Relaxed structures from a DFT study of interstitial O near the interface of amorphous HfO2 on amorphous Al2O3

They can include metastable forms and reference structures, such as a clean host or a free molecule. Learned potentials proposed many of the starting structures, and made any amorphous part.

A periodic cell (Al52Hf40O159, charge +1, net moment 1 μB), relaxed in HSE06:
251
Lattice="11 0 0 0 11 0 0 0 23.3476" pbc="T T T"
Al 3.318 7.145 0.029
O 0.759 4.499 0.155
Hf 0.062 6.532 0.25
Hf 1.196 9.474 0.337
Hf 4.693 2.267 0.433
O 2.419 0.146 0.55
O 9.675 3.063 0.51
O 3.764 5.434 0.537
O 7.15 7.253 0.613
Hf 8.17 1.83 0.811
Hf 4.516 9.977 0.988
Hf 8.089 8.926 1.075
O 1.76 7.592 1.177
O 10.073 8.209 1.162
O 4.424 7.795 1.354
O 8.589 10.97 1.482
O 7.47 4.973 1.593
O 0.976 1.91 1.677
Hf 5.366 5.774 1.837
O 6.325 9.797 1.793
O 4.412 1.109 2.009
O 5.062 3.716 1.957
O 10.184 5.616 2.025
Hf 0.052 3.736 2.13
O 0.886 9.844 2.353
Hf 2.316 0.667 2.743
O 7.076 1.74 2.652
O 3.445 9.893 2.688
O 1.643 4.372 3.012
Hf 2.923 7.952 3.085
Hf 10.683 8.31 3.156
O 8.448 9.009 3.165
Hf 8.445 5.257 3.334
Hf 7.383 10.85 3.348
O 3.939 6.236 3.365
O 9.52 3.457 3.52
O 6.602 6.454 3.486
Hf 5.258 2.566 3.655
O 1.197 7.149 3.685
O 3.434 1.774 4.116
O 9.438 6.958 4.191
O 7.055 3.952 4.322
O 1.217 0.797 4.434
O 8.934 0.518 4.506
O 4.47 4.165 4.575
Hf 2.568 5.081 4.561
Hf 7.485 7.925 4.742
O 6.362 9.719 4.732
Hf 8.355 2.469 5.016
O 3.224 8.39 5.022
O 10.76 9.115 4.998
O 6.414 1.552 5.187
Hf 10.732 0.071 5.5
Hf 5.737 5.524 5.473
O 1.821 3.481 5.555
O 7.774 6.003 5.657
O 5.753 7.527 5.845
Hf 2.568 1.58 6.046
O 1.364 6.049 6.036
Hf 4.65 9.249 6.018
O 4.131 0.206 6.092
O 10.079 5.08 6.122
Hf 10.517 7.18 6.129
O 10.271 2.035 6.187
O 8.558 8.556 6.289
O 3.849 5.604 6.593
O 4.22 2.725 6.846
O 1.38 10.998 6.843
O 8.144 3.144 6.875
Hf 0.632 4.121 7.05
Hf 5.589 1.217 7.221
O 6.282 4.913 7.339
O 0.902 8.193 7.341
Hf 8.401 5.087 7.39
O 9.876 10.615 7.437
O 7.673 0.822 7.601
Hf 2.572 6.939 7.567
Hf 7.906 9.831 7.633
O 5.858 10.083 7.69
O 1.603 2.429 7.849
O 3.713 8.65 7.844
O 9.613 6.838 7.915
Hf 9.401 1.798 8.08
Hf 4.646 4.152 8.213
O 10.043 3.822 8.448
O 1.532 5.352 8.412
Hf 0.64 9.938 8.392
O 3.89 0.775 8.695
O 5.854 2.567 8.812
O 4.014 6.001 9.233
O 0.018 0.806 9.387
O 8.389 9.32 9.435
Hf 4.323 9.888 9.436
O 8.229 5.278 9.486
O 7.412 6.474 9.511
Hf 2.212 1.634 9.625
O 3.261 3.518 9.644
O 2.142 10.333 9.777
O 1.964 7.368 9.874
Hf 9.333 7.378 9.907
O 8.893 2.159 10.015
O 10.956 8.698 9.959
O 5.846 8.523 10.084
Hf 2.252 5.176 10.29
O 5.835 0.043 10.449
O 0.853 3.761 10.56
Hf 9.612 4.001 10.589
Hf 5.487 2.093 10.77
Hf 4.844 6.97 10.838
O 5.536 4.14 10.96
O 10.417 6.02 11.001
O 3.594 8.653 11.049
Hf 7.245 9.71 11.145
Hf 10.204 0.845 11.317
O 3.665 1.546 11.253
Hf 1.491 8.928 11.408
O 1.272 1.435 11.622
O 8.486 8.03 11.629
O 8.27 0.326 11.811
O 3.264 6.028 11.906
O 10.199 2.722 12.115
O 8.29 4.425 12.081
O 10.974 10.124 12.145
Al 0.91 3.171 12.245
Al 6.568 4.723 12.189
O 6.287 6.498 12.154
O 6.44 2.121 12.632
Al 2.741 1.214 12.749
Al 10.75 6.265 12.748
O 1.125 7.435 12.793
Al 7.576 7.399 13.049
O 6.8 9.137 13.044
O 0.694 4.79 13.065
O 2.15 10.427 13.191
Al 8.112 1.38 13.331
O 2.266 2.919 13.374
O 4.239 0.653 13.65
O 9.118 6.326 13.592
Al 2.796 6.62 13.584
O 9.837 0.764 13.687
Al 0.337 10.688 13.897
O 6.644 4.577 13.952
Al 8.428 4.567 14.043
O 3.575 8.211 13.974
Al 5.611 1.596 14.138
O 8.656 2.823 14.303
Al 3.596 10.026 14.281
O 4.415 5.875 14.429
O 7.001 0.532 14.515
Al 1.54 4.111 14.682
Al 6.828 9.771 14.699
O 6.796 7.323 14.778
O 0.889 1.206 14.879
Al 10.235 2.126 14.922
O 1.997 5.854 15.046
Al 4.928 7.543 15.005
Al 5.39 4.619 15.154
O 10.835 9.647 15.228
O 10.839 3.84 15.319
O 5.177 9.516 15.316
O 5.207 2.807 15.391
O 8.231 9.216 15.629
O 8.459 5.209 15.838
O 3.075 10.82 15.785
Al 8.219 7.342 15.939
Al 2.206 1.357 16.045
O 2.398 3.205 15.993
O 9.986 7.103 16.239
O 9.668 1.224 16.336
Al 9.344 10.429 16.371
Al 10.261 5.201 16.455
Al 0.075 8.466 16.522
O 4.324 7.325 16.661
Al 2.31 6.27 16.796
O 5.861 4.898 16.889
Al 4.35 10.317 17.013
Al 5.52 2.394 17.157
O 1.643 7.927 17.159
Al 7.64 4.666 17.342
O 0.758 5.507 17.34
O 5.327 0.722 17.37
O 7.26 2.858 17.352
O 7.362 7.179 17.509
Al 8.521 1.664 17.57
O 10.371 9.71 17.645
O 8.029 10.987 17.617
O 2.51 1.557 17.748
Al 2.558 3.396 17.781
Al 5.612 7.619 17.815
O 3.212 5.176 17.886
O 9.633 4.392 17.965
O 5.526 9.335 18.026
O 2.967 10.074 18.209
O 4.427 3.17 18.415
Al 4.914 4.98 18.458
Al 2.127 8.661 18.7
Al 6.863 10.272 18.692
O 1.2 3.545 18.956
Al 0.188 5.036 19.023
O 9.126 2.068 19.142
O 7.637 5.129 19.075
O 5.318 6.581 19.179
Al 10.711 10.386 19.248
Al 2.701 0.513 19.253
Al 8.014 6.987 19.282
O 9.728 6.907 19.535
O 7.648 8.882 19.508
O 0.875 0.643 19.555
Al 8.842 3.852 19.599
O 0.691 8.994 19.69
O 1.13 6.257 19.964
O 3.066 7.922 19.961
O 6.712 0.439 20.104
Al 1.024 2.311 20.206
O 2.774 1.993 20.291
O 5.374 4.437 20.278
Al 3.997 3.214 20.392
O 9.467 10.801 20.398
Al 8.273 1.29 20.539
Al 0.02 7.558 20.466
O 3.79 10.643 20.547
O 10.297 4.225 20.553
Al 2.701 6.31 20.789
O 7.867 3.058 20.891
Al 5.732 6.095 20.988
O 7.265 6.993 21.002
O 3.001 4.532 21.129
Al 7.257 8.733 21.211
Al 3.991 8.892 21.153
Al 5.293 0.305 21.261
O 5.081 2.251 21.439
O 5.672 9.379 21.551
Al 6.4 3.495 21.656
O 4.33 6.964 21.729
O 0.493 2.405 21.915
Al 9.554 10.639 22.138
O 0.098 8.077 22.184
O 8.482 1.012 22.321
Al 10.386 3.86 22.349
O 6.402 5.104 22.423
O 1.949 6.334 22.439
O 8.408 9.312 22.434
O 9.456 5.528 22.733
O 3.135 8.96 22.799
Al 2.515 4.552 22.9
O 0.089 10.944 22.897
O 5.165 0.382 23.04
O 2.826 2.789 23.24
Al 1.349 1.539 23.287
O 6.624 2.72 23.316
Al 7.791 5.724 23.335

A periodic cell (Al104Hf80O317, charge +2), relaxed in HSE06:
501
Lattice="11 11 0 -11 11 0 0 0 23.3476" pbc="T T T"
Al 3.312 7.159 0.014
Al 3.303 18.168 0.023
O 0.744 15.517 0.138
O 0.757 4.515 0.154
Hf 0.051 6.55 0.235
Hf 0.047 17.552 0.235
Hf 1.195 9.504 0.321
Hf 1.18 20.492 0.346
Hf -6.31 13.278 0.435
Hf 4.687 13.296 0.421
O -1.325 3.076 0.513
O 3.755 5.45 0.531
O 2.406 11.181 0.508
O -1.338 14.073 0.494
O 3.758 16.457 0.523
O -3.892 7.248 0.621
O 7.16 7.281 0.588
O -8.587 11.154 0.572
Hf -2.835 12.827 0.798
Hf 8.165 12.854 0.796
Hf 4.527 9.99 0.945
Hf -6.509 9.997 1.002
O -0.96 8.208 1.15
Hf -2.937 8.927 1.071
Hf 8.084 8.953 1.06
O -0.919 19.252 1.141
O 1.74 7.614 1.162
O 1.75 18.606 1.167
O -6.598 7.831 1.348
O 4.426 7.812 1.328
O -2.426 10.966 1.47
O 8.594 10.998 1.472
O -3.529 4.973 1.575
O -3.552 16.001 1.588
O 0.989 1.931 1.693
O 0.97 12.934 1.659
Hf -5.646 5.805 1.831
Hf 5.342 5.799 1.848
O -4.693 9.817 1.785
O 6.328 9.824 1.775
O -0.811 5.638 2.016
O -6.599 12.128 2.014
O 4.4 12.145 1.99
O -5.949 14.739 1.958
O 5.06 14.745 1.951
O -0.835 16.639 2.01
Hf 0.075 3.765 2.146
Hf 0.035 14.759 2.109
O 0.866 9.859 2.332
O 0.889 20.857 2.365
O 3.42 9.929 2.598
O -3.923 12.753 2.636
O 7.056 12.761 2.629
O -7.552 9.915 2.735
Hf 2.327 11.706 2.717
Hf -8.661 11.705 2.771
O 1.635 15.377 2.995
O 1.63 4.405 3.057
Hf 2.919 7.996 3.054
Hf -0.321 8.312 3.131
Hf 2.884 18.974 3.088
Hf -0.348 19.345 3.144
O -2.575 9.009 3.154
O 8.451 9.033 3.151
Hf -2.556 5.261 3.305
O 3.919 6.272 3.34
Hf -3.632 10.861 3.343
Hf 7.397 10.883 3.337
Hf -2.585 16.27 3.328
O 3.891 17.253 3.314
O -1.469 3.485 3.53
O -4.408 6.436 3.495
O -1.483 14.472 3.499
O -4.412 17.483 3.49
Hf 5.277 13.602 3.647
O 1.21 7.179 3.698
Hf -5.724 13.622 3.663
O 1.155 18.179 3.669
O -7.533 12.817 4.143
O 3.462 12.8 4.113
O -1.579 6.955 4.176
O -1.586 17.975 4.19
O -3.923 3.979 4.346
O -3.934 14.951 4.31
O 1.24 11.826 4.414
O -2.052 11.525 4.473
O 8.952 11.566 4.488
O -9.748 11.841 4.465
Hf 2.582 16.078 4.525
Hf 2.576 5.175 4.603
O -6.525 15.208 4.609
O 4.5 15.212 4.574
Hf -3.542 7.918 4.722
Hf 7.465 7.952 4.732
O -4.683 9.708 4.693
O 6.37 9.761 4.707
O 3.256 8.57 4.924
O -0.24 9.131 4.963
Hf -2.634 13.468 4.983
O -0.253 20.152 4.985
O -7.812 8.337 5.062
Hf 8.375 13.518 5.058
O -4.572 12.536 5.154
O 6.443 12.593 5.199
Hf -0.245 11.08 5.466
Hf 10.731 11.109 5.471
O 1.835 14.489 5.542
O 1.894 3.527 5.589
Hf -5.227 5.518 5.563
Hf -5.332 16.577 5.563
O -3.234 6.038 5.742
O -3.26 17.028 5.678
O -5.278 7.527 5.837
O 5.786 7.603 5.877
Hf -6.363 9.258 5.99
Hf 4.659 9.293 6.029
Hf 2.598 12.604 6.044
O 1.351 17.046 5.982
O 1.304 6.067 6.051
Hf -0.491 7.186 6.092
O -6.853 11.224 6.082
O 4.174 11.27 6.127
Hf -8.372 12.649 6.09
O -0.94 16.073 6.088
Hf -0.516 18.191 6.099
O -0.73 2.064 6.186
O -0.943 5.095 6.166
O -2.451 8.617 6.21
O -0.721 13.051 6.163
O 8.563 8.579 6.283
O 3.794 5.92 6.412
O 3.855 16.597 6.631
O -9.565 10.996 6.838
O 1.4 11.029 6.81
O -2.884 3.175 6.923
O 4.259 13.794 6.881
O -2.877 14.124 6.854
Hf 0.647 4.146 7.04
O -6.692 13.758 7.015
Hf 0.615 15.115 7.014
Hf -5.376 12.198 7.184
Hf 5.645 12.274 7.219
O 0.91 8.225 7.309
Hf -2.617 16.062 7.337
O 0.856 19.204 7.315
O -1.102 10.619 7.417
O 9.918 10.617 7.4
O -4.758 15.902 7.378
O -4.718 5.038 7.503
Hf -2.575 5.115 7.509
O -3.3 11.788 7.524
Hf 2.554 17.942 7.472
Hf 2.544 6.989 7.638
Hf -3.077 9.811 7.604
O 7.729 11.826 7.63
Hf 7.953 9.831 7.658
O -5.136 10.049 7.664
O 5.908 10.137 7.694
O 1.583 2.401 7.848
O -7.35 8.665 7.816
O 1.61 13.45 7.835
O -1.432 6.958 7.865
O 3.721 8.718 7.854
O -1.42 17.821 7.89
Hf -1.589 12.769 8.049
Hf -1.557 1.816 8.096
Hf 4.632 15.184 8.298
Hf 0.71 20.981 8.32
O -0.923 3.825 8.436
O 1.569 5.327 8.386
Hf 0.667 9.955 8.365
O -0.965 14.791 8.428
O 1.433 16.425 8.38
Hf -6.097 15.02 8.616
O -7.124 11.72 8.693
O 3.926 11.862 8.731
O 5.876 13.603 8.827
O -5.002 13.332 8.916
O 4.177 5.9 9.303
O 3.793 17.135 9.269
O -0.002 0.755 9.381
O -2.601 9.25 9.401
O 8.566 9.263 9.441
Hf -6.706 9.838 9.41
Hf 4.342 9.976 9.428
O 0.019 11.818 9.375
O -2.759 16.237 9.446
O -3.63 17.395 9.518
O -2.599 5.506 9.556
Hf -8.736 12.657 9.619
Hf 2.186 12.675 9.634
O 3.209 3.505 9.659
O 2.157 10.377 9.732
O 3.173 14.616 9.661
O -8.875 10.302 9.804
O 2.2 7.308 9.88
Hf -1.557 7.355 9.881
O 0.008 8.714 9.914
Hf -1.757 18.213 9.883
O 1.498 18.592 9.942
O -2.067 2.21 10.023
O -5.168 8.383 10.003
O 5.872 8.556 10.04
O -2.144 13.095 9.986
O 0.242 19.331 9.969
Hf 2.254 5.263 10.28
Hf 2.059 16.226 10.269
O 5.906 11.074 10.431
Hf -1.382 4.108 10.546
O -5.184 10.884 10.455
O 0.814 14.673 10.527
O 0.823 3.859 10.578
Hf -1.419 14.901 10.569
Hf 4.657 7.143 10.84
Hf 5.488 13.078 10.758
O -5.366 14.967 10.789
Hf -6.286 6.994 10.897
Hf -5.372 12.868 10.87
O 5.512 15.165 10.882
O -0.479 6.082 11.04
O -0.565 16.931 10.966
O -7.363 8.726 11.125
Hf -3.745 9.59 11.096
Hf 7.288 9.691 11.111
O 3.675 8.933 11.174
O 3.653 12.588 11.249
Hf -0.796 0.927 11.304
Hf 1.564 8.863 11.326
Hf -0.789 11.762 11.309
O -7.257 12.524 11.263
O -2.588 7.89 11.526
O 1.313 1.485 11.584
O 1.262 12.403 11.623
O -2.523 18.961 11.597
Hf 1.586 20.005 11.583
O -2.753 11.251 11.777
O 8.284 11.331 11.785
O 3.101 17.069 11.892
O 3.283 6.012 11.975
O -2.767 15.397 12.01
O -0.788 2.761 12.138
O -2.716 4.44 12.08
Al -4.444 4.709 12.132
O -4.758 6.478 12.102
O 6.186 6.505 12.059
O 0.003 10.069 12.12
O -0.828 13.663 12.101
Al -4.492 15.743 12.068
O -0.022 21.155 12.091
Al 0.913 3.23 12.235
Al 0.884 14.13 12.237
O 6.437 13.159 12.611
Al 2.738 12.195 12.743
Al -8.237 12.268 12.741
O -4.525 13.048 12.698
Al -0.29 17.238 12.729
Al -0.218 6.296 12.79
O 1.163 7.454 12.816
O 1.044 18.455 12.848
Al -3.445 7.336 13.021
O -4.154 9.082 13.018
O 6.818 9.126 13
O 0.676 15.768 13.03
Al -3.49 18.356 13.002
O 0.689 4.811 13.122
O -8.855 10.446 13.193
O 2.143 10.45 13.226
Al -2.878 12.301 13.335
Al 8.107 12.394 13.304
O 2.269 2.941 13.372
O 2.237 13.894 13.374
O -1.932 17.271 13.538
O -1.889 6.349 13.595
Al 2.789 6.62 13.619
O 4.254 11.647 13.62
Al 2.72 17.608 13.603
O -6.765 11.659 13.668
O -1.162 11.713 13.664
O 9.826 11.777 13.671
O -4.418 15.564 13.848
O -4.381 4.603 13.913
Al 0.357 10.647 13.884
Al -10.698 10.715 13.892
Al -2.594 4.567 14.012
O -7.489 8.209 13.962
O 3.573 8.212 13.99
Al -2.634 15.526 13.983
Al 5.608 12.606 14.116
Al -5.367 12.545 14.204
O -2.367 2.829 14.298
Al -7.407 10.031 14.288
Al 3.598 10.029 14.268
O -2.36 13.788 14.27
O 4.368 16.876 14.395
O 4.402 5.88 14.469
O -3.982 11.458 14.534
O 6.997 11.533 14.471
Al 1.531 4.118 14.697
O 6.777 7.308 14.739
Al -4.168 9.693 14.685
Al 6.823 9.773 14.657
Al 1.518 15.08 14.671
O -4.238 7.311 14.761
O 0.877 1.212 14.871
Al -0.781 2.141 14.91
O 0.862 12.19 14.891
Al -0.778 13.099 14.907
Al -6.112 7.537 14.986
Al 4.915 7.546 15.02
O 1.948 16.83 15.049
O 1.988 5.858 15.075
Al -5.608 15.614 15.131
Al 5.369 15.63 15.122
O -0.175 9.625 15.221
O -0.186 20.649 15.203
O -0.169 3.831 15.339
O -5.842 9.493 15.269
O 5.188 9.518 15.301
O -0.18 14.817 15.298
O -5.776 13.804 15.39
O 5.198 13.82 15.36
O -2.77 9.17 15.63
O 8.21 9.217 15.606
O -2.562 5.215 15.821
O -7.948 10.81 15.785
O 3.087 10.833 15.775
O -2.582 16.18 15.79
Al -2.785 7.3 15.914
Al -2.81 18.343 15.91
O 2.397 3.201 15.996
Al 2.189 12.349 16.04
Al -8.809 12.357 16.045
O 2.384 14.199 15.987
O -1.015 7.082 16.236
O -1.044 18.092 16.19
O -1.364 12.204 16.314
O 9.645 12.226 16.316
Al -1.673 10.406 16.36
Al 9.316 10.433 16.357
Al -0.779 16.179 16.417
Al -0.745 5.196 16.458
Al 0.064 8.453 16.52
Al 0.042 19.46 16.494
O -6.686 7.327 16.643
O 4.318 7.346 16.677
Al 2.3 6.269 16.815
Al 2.245 17.254 16.796
O -5.145 15.885 16.875
O 5.828 15.9 16.867
Al -6.676 10.317 17.017
Al 4.35 10.332 17.007
Al 5.501 13.418 17.134
O 1.612 18.923 17.141
O 1.633 7.926 17.161
Al -5.494 13.401 17.161
Al -3.388 4.684 17.331
O 0.752 5.5 17.35
O -5.7 11.726 17.323
O 5.312 11.747 17.342
O 7.244 13.873 17.335
Al -3.364 15.647 17.325
O 0.698 16.507 17.331
O -3.754 13.842 17.356
O -3.648 7.156 17.491
O -3.65 18.187 17.488
O -0.642 9.702 17.639
O -2.988 10.97 17.607
O 8.013 10.993 17.604
Al -2.492 12.646 17.561
Al 8.502 12.674 17.552
O -0.652 20.708 17.622
O -8.504 12.553 17.749
O 2.478 12.556 17.745
Al 2.55 3.396 17.787
Al -5.393 7.617 17.791
Al 5.608 7.638 17.82
Al 2.529 14.392 17.777
O 3.209 5.178 17.9
O -1.423 15.371 17.924
O 3.171 16.183 17.877
O -1.382 4.399 17.962
O -5.483 9.336 17.999
O 5.523 9.355 18.029
O -8.054 10.071 18.206
O 2.961 10.083 18.199
O -6.583 14.169 18.415
O 4.398 14.182 18.395
Al 4.877 15.992 18.439
Al 4.918 4.984 18.453
Al 2.122 8.67 18.691
Al -4.145 10.259 18.686
Al 6.87 10.271 18.694
Al 2.101 19.657 18.685
O 1.159 14.554 18.94
O 1.189 3.543 18.958
Al 0.178 5.035 19.027
Al 0.141 16.054 19.017
O -1.885 2.071 19.123
O -3.38 5.133 19.067
O -1.88 13.052 19.131
O -3.389 16.125 19.059
O -5.704 6.59 19.16
O 5.326 6.588 19.175
Al -0.303 10.382 19.24
Al 2.684 11.518 19.247
Al -0.307 21.391 19.228
Al -2.997 6.982 19.274
Al -8.316 11.513 19.254
Al -2.998 17.975 19.266
O -1.284 6.908 19.532
O -3.371 8.869 19.495
O 7.651 8.877 19.5
O -1.276 17.872 19.496
Al -2.171 3.856 19.586
O -10.14 11.643 19.555
O 0.857 11.641 19.555
Al -2.189 14.837 19.579
O 0.686 8.997 19.681
O 0.66 19.991 19.666
O 3.063 7.926 19.947
O 1.118 6.259 19.963
O 1.114 17.26 19.95
O 3.042 18.933 19.952
O -4.306 11.434 20.087
O 6.707 11.442 20.094
Al 1.013 2.313 20.211
Al 1 13.316 20.188
O -8.237 12.996 20.29
O 2.752 13.007 20.276
O -5.641 15.443 20.273
O 5.35 15.449 20.256
O -1.554 10.785 20.387
O 9.454 10.808 20.381
Al -7.016 14.219 20.391
Al 3.975 14.228 20.38
Al -0.003 18.555 20.446
Al 0.01 7.564 20.458
O -7.224 10.65 20.538
O 3.782 10.654 20.535
Al -2.742 12.279 20.526
Al 8.265 12.3 20.525
O -0.741 15.234 20.533
O -0.717 4.22 20.551
Al 2.693 6.315 20.78
Al 2.682 17.323 20.78
O -3.159 14.044 20.868
O 7.845 14.062 20.865
Al -5.29 6.103 20.972
Al 5.728 6.1 20.981
O -3.752 6.992 20.994
O -3.734 17.995 20.992
O 2.989 4.538 21.127
Al -7.028 8.899 21.146
Al 3.986 8.899 21.138
O 2.984 15.549 21.117
Al -3.762 8.731 21.2
Al 7.252 8.735 21.205
Al 5.284 11.322 21.244
Al -5.721 11.307 21.258
O -5.93 13.254 21.435
O 5.065 13.263 21.414
O -5.343 9.387 21.533
O 5.666 9.386 21.544
Al -4.611 14.498 21.649
Al 6.384 14.505 21.632
O -6.685 6.982 21.715
O 4.325 6.971 21.716
O 0.494 2.414 21.922
O 0.477 13.425 21.898
Al -1.465 10.627 22.129
Al 9.552 10.656 22.123
O 0.082 8.093 22.172
O 0.066 19.076 22.16
O -2.537 12.005 22.306
O 8.488 12.036 22.305
Al -0.632 14.877 22.333
Al -0.617 3.869 22.353
O -4.617 5.11 22.403
O 1.942 6.35 22.428
O -2.616 9.305 22.427
O 8.4 9.336 22.42
O -4.601 16.108 22.409
O 1.936 17.353 22.43
O -1.557 5.539 22.725
O -1.557 16.538 22.721
O -7.887 8.979 22.79
O 3.13 8.973 22.781
Al 2.508 4.566 22.897
O -10.914 10.957 22.889
O 0.066 10.954 22.883
Al 2.504 15.576 22.89
O -5.854 11.387 23.038
O 5.169 11.41 23.02
O -8.175 13.801 23.242
O 2.82 13.817 23.226
Al 1.35 1.555 23.3
Al -3.228 5.731 23.317
Al 1.34 12.568 23.267
O -4.381 13.728 23.311
O 6.617 13.736 23.292
Al -3.221 16.739 23.326
